Calculated properties

dolomite-type BaTi(BO3)2 | r2SCAN shifted to the HSE06 gap | real part of the refractive index at 589 nm with the electric field perpendicular to c 1.98 | real part of the refractive index for E ∥ c at 589 nm 1.84
TaPt9Cu2 in No. 123 | r2SCAN | lightness (L*) 86 | a* value -3 | CIE 1976 b* coordinate 4 | C* value in CIELAB color space 5
LaMgGa3 in I-4m2 | r2SCAN | mean Bader basin volume V_Bader of La 24.3 Å³ | mean Bader basin volume V_Bader of Mg 6.7 Å³ | mean Bader basin volume V_Bader of Ga 25.0 Å³
KGd2AgS4 in No. 63 | r2SCAN shifted to the HSE06 gap | refractive index n (λ → ∞) 2.37 | ion-clamped dielectric constant 5.62 | refractive index at 589 nm 2.53 | birefringence in the long-wavelength limit 0.087 | refractive-index anisotropy at 589 nm 0.111 | direct optical absorption onset E_onset at 1 μm⁻¹ 2.63 eV
RbInSnBr6 in No. 149 | r2SCAN+rVV10 | average electron effective mass 0.86 m_e
Ti2Mo4Ge3C3 in No. 15 | r2SCAN | electric field gradient (EFG) Vzz at titanium nuclei 0.50 ×10²¹ V/m² | η of the EFG at Ti 0.93 | size of the Ti NMR quadrupolar coupling CQ 3.01 MHz | highest pure quadrupole resonance frequency of titanium 0.585 MHz
Pd2Bi2Te in No. 36 | r2SCAN | atomic volume 23.8 Å³ per atom
C26H39Cl2N2O4Y in No. 5 | r2SCAN+rVV10 | second-order elastic constant C44 3.6 GPa | second-order elastic constant C55 6.4 GPa | second-order elastic constant C66 4.8 GPa | second-order elastic constant C15 -1.9 GPa | second-order elastic constant C25 1.6 GPa | second-order elastic constant C35 -1.4 GPa
Cu3Si in No. 139 | r2SCAN | imaginary part of the interband dielectric function at 0.5 eV 30 | imaginary part of the interband dielectric function at 0.75 eV 18 | imaginary part of the interband dielectric function at 1 eV 18 | imaginary part of the interband dielectric function at 1.25 eV 19 | imaginary part of the interband dielectric function at 1.5 eV 16 | imaginary part of the interband dielectric function at 2 eV 13
Ba2Rh3Sn in R-3m, 119Sn Mössbauer spectrum | r2SCAN | Sn Mössbauer isomer shift with respect to CaSnO3 or SnO2 1.65 mm/s | QS(Sn) 0.98 mm/s | electric field gradient (EFG) Vzz at tin nuclei -11.8 ×10²¹ V/m² | η of the EFG at Sn 0.00
La4AsP2Te in P2/m | r2SCAN+rVV10 | lightness (L*) 62 | a* value 1 | CIE 1976 b* coordinate -2 | C* value in CIELAB color space 2
Pt5Cu in No. 12 | r2SCAN | plasma frequency 6.09 eV | vF,rms 4.32 ×10⁵ m/s | λ × ρ0 6.73 ×10⁻¹⁶ Ω m² | minimum plasma frequency 4.60 eV | maximum plasma frequency 6.91 eV | ρλ along the most favorable axis 5.19 ×10⁻¹⁶ Ω m²
Sr2Ir3Zn9 in No. 15 | r2SCAN | mean Bader basin volume V_Bader of Sr 17.6 Å³ | mean Bader basin volume V_Bader of Ir 24.4 Å³ | mean Bader basin volume V_Bader of Zn 15.4 Å³
Ti4CuC2 in Cmcm | r2SCAN | mean Bader basin volume V_Bader of Ti 10.1 Å³ | mean Bader basin volume V_Bader of Cu 20.5 Å³ | mean Bader basin volume V_Bader of C 13.7 Å³
Ag2PuCl6 in P21/c | r2SCAN+rVV10 | atomic volume 25.6 Å³ per atom
PrAuPb in P63/mmc | r2SCAN | real part of the dielectric constant at a wavelength of 633 nm -3.0 | ε2 at 633 nm 17